Calculated properties

With B3LYP-D4/C-PCM, we obtain for the first intermediate in the aqueous cleavage of the Si-N bond of Si(OH)3-NHSi(NH2)3 (a cluster model of silicon nitride) by OH⁻ (3 further explicit waters, etchant at 1 mol/L, associative path; at this point: adduct) a silicon–nitrogen separation along the bond to the leaving group of 1.758 Å. Calculations on S on C's site at the C core of the Frank partial of vacancy type in SiC in P63mc (4H polytype, Burgers vector 1/4[0001], line along ⟨11-20⟩, fault plane (0001), lowest core structure found, one defect per 12.3 Å of line) with r²SCAN (remark: this method missed its lab check in Si) yield a defect–dislocation interaction energy, attraction counted as positive, Fermi energy 0.57 eV above the valence band edge of 1.37 eV and a defect–dislocation interaction energy, attraction counted as positive, Fermi energy 1.74 eV above the valence band edge of 2.36 eV. With HISS, we obtain for H interstitial in amorphous In-Ge-O (In:Ge = 5:1) (remark: a learned potential made the glass; the activation energy is too high, to judge by measurements on In-Ga-Zn oxides) a spread (σ) between samples of the long-range migration energy barrier from the most stable site, charge +1 of 0.16 eV. Calculations on an ordered monolayer of the alkyne C14H26 (R-C≡CH → RCC* + ½ H2, R = dodecyl) on bare Ni(111) with rev-vdW-DF2 (remark: this kind of calculation missed its lab check) yield an energetically most favorable coverage on a per-molecule basis (out of 3.85, 4.81 and 5.5) of 3.85 molecules/nm².